- Ca9Pd (P-31m, no. 162), (0001) slab: RPBE hydrogen adsorption energy calculated with the RPBE functional -0.63 eV, DFT-RPBE OH adsorption energy -2.24 eV, difference in adsorption energy (H minus OH) calculated with the RPBE functional 1.62 eV